With r2SCAN+rVV10, we obtain for the band of the twist of CH2 bonded to C and Si (mixed with the rock of CH3 bonded to C; the higher in wavenumber of 2 such; one mode per cell) at the reacting site after the step O-H* + Si(nPr)Cl3 → O-Si(nPr)Cl2* + HCl on amorphous SiO2 with 4.1 OH per nm² (1.5 nm² cell) (remark: not checked against measurements; one small patch, and a learned potential made the glass; the product may have lower forms) an infrared intensity I<sub>⊥</sub> (per cell, field perpendicular to the surface plane) of 0.0 km/mol. Calculations on the band of the antisymmetric deformation of CH3 bonded to N (the higher in wavenumber of 2 such; one mode per cell) at the reacting site after the step Si-H* + Hf(NEtMe)4 → Si-NEtMe* + HfH(NEtMe)3 on Si(100)-(2×1), with one H on each dimer atom (1.2 nm² cell) with GGA-PBEsol (remark: not checked against measurements; the product may have lower forms) yield an infrared intensity I<sub>⊥</sub> (per cell, field perpendicular to the surface plane) of 0.0 km/mol.